DFT results

(010) monoclinic Ru-Rh compound Ru5Rh surface (#8), film thickness 4.0 Å
functional: PBEsol
average DOS within approximately ±0.2 eV of the Fermi level: 1.624 states/eV per atom